Calculated properties

Formula; Symmetry; expt.; Functional; Result
beta-GeSe2; P21/c; band gap 2.5 eV (crystalline); HISS; "theoretical bandgap energy Eg from HISS 2.81 eV; theoretical HISS minimum direct gap minus fundamental gap 0.00 eV"
In4Sb3P; Pmm2; -; HSE06 with spin-orbit coupling where it matters, at 300 K; hole density-of-states effective mass (HSE06) 0.18 m0